First-principles data

At the r2SCAN+U level, CrSO$_4$·3H$_2$O (Cc) shows an rms atomic displacement of chromium per Cartesian direction at 0 K of 0.049 Å, an rms atomic displacement of hydrogen per Cartesian direction at 0 K of 0.138 Å, an rms atomic displacement of sulfur per Cartesian direction at 0 K of 0.046 Å and an rms atomic displacement of oxygen per Cartesian direction at 0 K of 0.071 Å. At the DFT (r2SCAN) level, CaAl$_2$Sb$_2$O$_7$ (R32) shows an rms atomic displacement of calcium per Cartesian direction at 0 K of 0.051 Å, an rms atomic displacement of aluminum per Cartesian direction at 0 K of 0.046 Å, an rms atomic displacement of antimony per Cartesian direction at 0 K of 0.037 Å and an rms atomic displacement of oxygen per Cartesian direction at 0 K of 0.061 Å. According to DFT (r2SCAN), alpha-NaVO3 (C2/c) has an rms atomic displacement of sodium per Cartesian direction at 0 K of 0.068 Å, an rms atomic displacement of vanadium per Cartesian direction at 0 K of 0.044 Å and an rms atomic displacement of oxygen per Cartesian direction at 0 K of 0.068 Å. According to r2SCAN+U, FeNbF6 (P-1) has an rms atomic displacement of iron per Cartesian direction at 0 K of 0.046 Å, an rms atomic displacement of niobium per Cartesian direction at 0 K of 0.038 Å and an rms atomic displacement of fluorine per Cartesian direction at 0 K of 0.071 Å. At the DFT (r2SCAN) level, the strontium yttrium manganese sulfide Sr$_2$YMnS$_5$ (Cmc2$_1$) shows an rms atomic displacement of strontium per Cartesian direction at 0 K of 0.046 Å, an rms atomic displacement of yttrium per Cartesian direction at 0 K of 0.041 Å, an rms atomic displacement of manganese per Cartesian direction at 0 K of 0.049 Å and an rms atomic displacement of sulfur per Cartesian direction at 0 K of 0.056 Å. According to DFT (r2SCAN), CaNbSi2O7 (C2) has an rms atomic displacement of calcium per Cartesian direction at 0 K of 0.051 Å, an rms atomic displacement of niobium per Cartesian direction at 0 K of 0.032 Å, an rms atomic displacement of silicon per Cartesian direction at 0 K of 0.040 Å and an rms atomic displacement of oxygen per Cartesian direction at 0 K of 0.057 Å. At the DFT (r2SCAN) level, BaGa$_2$SiS$_6$ (P1) shows an rms atomic displacement of barium per Cartesian direction at 0 K of 0.049 Å, an rms atomic displacement of gallium per Cartesian direction at 0 K of 0.044 Å, an rms atomic displacement of silicon per Cartesian direction at 0 K of 0.048 Å and an rms atomic displacement of sulfur per Cartesian direction at 0 K of 0.054 Å. At the DFT (r2SCAN) level, Rb$_2$Sr$_2$(CO$_3$)$_3$ (I2$_1$3) shows an rms atomic displacement of rubidium per Cartesian direction at 0 K of 0.052 Å, an rms atomic displacement of strontium per Cartesian direction at 0 K of 0.043 Å, an rms atomic displacement of carbon per Cartesian direction at 0 K of 0.055 Å and an rms atomic displacement of oxygen per Cartesian direction at 0 K of 0.071 Å.